Calculated properties

* a-SiO$_2$ surface at a coverage of 4.1 OH/nm², band of the rock of CH3 bonded to N (mixed with the antisymmetric N-C stretch of CH3 bonded to N; the 4th highest in wavenumber of 4 such; 4 modes per cell) at the reacting site after the step O-H* + SiMe2(NMe2)2 → O-SiMe(NMe2)2* + CH4, in-plane cell area of 1.5 nm²: r2SCAN+rVV10 (remark: not checked against measurements; one small patch, and a learned potential made the glass; the product may have lower forms) per-cell infrared absorption intensity for light polarized normal to the surface 3.3 km/mol